v2-sregTM predicts that a (10-10) slab of Mg3La3IrPd2 intermetallic (P-62m) (thickness t = 13.0 Å) has a DOS near E_F (about ±0.2 eV) of 0.772 states/eV per atom. HSE06 gives a (110) slab of CaMgAuIn intermetallic (C2/m) (thickness t = 4.1 Å) (remark: doubtful) a DOS near E_F (about ±0.2 eV) of 0.636 states/eV per atom. vdW-DF-cx gives TaPd2Au6 intermetallic (C2/m) (remark: doubtful) a DOS near E_F (about ±0.2 eV) of 0.486 states/eV per atom. HISS predicts that the (100) surface of AuAg2Sn (I-4m2) (6.5 Å film) has a DOS near E_F (about ±0.2 eV) of 0.250 states/eV per atom. HSE06 predicts that a (010) slab of Sr2PtZn intermetallic (Amm2) (thickness t = 8.9 Å) (remark: doubtful) has a DOS near E_F (about ±0.2 eV) of 0.371 states/eV per atom. SG4 predicts that ZrMo4 (I4/m) has a DOS near E_F (about ±0.2 eV) of 0.577 states/eV per atom. r2SCAN gives a (100) slab of ScMo5 intermetallic (C2/m) (thickness t = 9.6 Å) a DOS near E_F (about ±0.2 eV) of 0.998 states/eV per atom. PBEsol+SOC predicts that the (10-10) surface of Fe3As (P63/mmc) (13.0 Å film) has a DOS near E_F (about ±0.2 eV) of 0.880 states/eV per atom, a maximum local spin moment of 2.488 Bohr magnetons and a maximum magnitude of the site-projected orbital moment of 0.062 Bohr magnetons. HSE12+SOC gives a (110) slab of Hf2Zn2Ga intermetallic (Cmmm) (thickness t = 8.0 Å) a DOS near E_F (about ±0.2 eV) of 0.572 states/eV per atom. HSE06 gives a (10-10) thin film of Sc2Co3Al intermetallic (≈9-Å-thick layer with the outermost Co substituted by Fe, indices in the ordered crystal's lattice basis) a DOS near E_F (about ±0.2 eV) of 0.361 states/eV per atom, a spin polarization P close to the Fermi level of 37.27 % and a maximum local spin moment of 2.966 Bohr magnetons. r2SCAN predicts that a (010) slab of Zr2IrZn intermetallic (P21/m) (thickness t = 8.6 Å) has a DOS near E_F (about ±0.2 eV) of 0.642 states/eV per atom. vdW-DF3-opt2 predicts that LaIrGeN (P4/nmm) has a DOS near E_F (about ±0.2 eV) of 0.330 states/eV per atom.